DFT results

formula	space group	system	method	n$_{max}$ at 1310 nm
Cu$_2$GaAlSe$_2$S$_2$	#5	-	r2SCAN with the gap of HSE06, with independent particles	2.61
SrMg$_2$N$_2$	#164	gap: own, wavelength: 1310, height: 262	r2SCAN, with independent particles	2.40
KScSe2	R-3m	-	r2SCAN with the gap of HSE06, with independent particles	2.46
CuMg$_2$InSe$_4$	#8	-	r2SCAN with the gap of HSE06, with independent particles	2.69